Computed values

* Pt4GaAlGe2 [Pm]: DFT (r2SCAN) G-modulus 59 GPa, Young's modulus of elasticity 159 GPa
* tetragonal Nb3Ga [P4/mmm], (310) surface: DFT (r2SCAN) specific surface energy 2.32 J/m2
* hexagonal HfTi2WC4 [P63/mmc], (10-12) surface: DFT (r2SCAN) electron work function 4.42 eV
* monoclinic CuMgSi3N5 [Cc], (110) surface: r²SCAN+rVV10 (remark: may be polar) specific surface energy 1.81 J/m2
* trigonal Sr13Ca27Al2P28 [P3], (10-11) surface: DFT (r2SCAN) (remark: perhaps lowered by a distortion) specific surface energy 0.72 J/m2
* triclinic Sr16Zr7TeO32 [P1]: r²SCAN0 volume per atom 15.3 Å^3/atom
* orthorhombic LiCu3Si [Cmcm]: DFT (r2SCAN) bulk modulus 125 GPa
* hexagonal Zr5Sn4 [P63/mcm]: DFT (r2SCAN) equilibrium crystal shape (ECS) elongation 1, equilibrium crystal shape (ECS) flatness 1.09, percentage area of the main crystallographic form in the equilibrium habit 51 %, ⟨γ⟩_Wulff 1.42 J/m2, formation energy ΔEf for a 5 nm crystallite -0.399 eV/atom, Wadell sphericity of the Wulff polyhedron 0.95
* orthorhombic PdAuPbP2 [Cmcm], (112) surface, slab: large: DFT (r2SCAN) ΔE_H* (r2SCAN) -0.62 eV, ΔE_CO* (r2SCAN) -0.46 eV, r2SCAN adsorption energy of H relative to that of CO -0.17 eV
* CrAsO3 [Pnma]: r²SCAN+U ΔHf -1.73 eV/atom
* monoclinic LiGdCu8Mg2Si4Te4Se12 [Pm]: DFT (r2SCAN) ΔHf -0.59 eV/atom
* triclinic ErY2CuO6 [P1]: DFT (r2SCAN) ΔHf -3.09 eV/atom